Computed values

hafnium tin oxide (HfSnO$_{4}$) (space group I4$_{1}$/amd, No. 141) was studied in r²SCAN, where its computed electronic band gap equals 3.10 eV. Na substituting for Ba (10-fold site) in Ba3SiO5 (space group I4/mcm) (1 in 12) was studied in PBEsol, where its energy of substitution equals 4.15 eV. A neutral H interstitial in K2MgC2O6 (space group R-3m) (33-atom cell) was studied in HSE06 (remark: doubtful), where its computed largest gap near E$_{F}$ equals 2.991 eV. indium tantalate (001) (space group C2/m, No. 12) (slab thickness = 13.2 Å) was studied in r²SCAN+D3(BJ), where its surface energy γ equals 1.30 J m-2.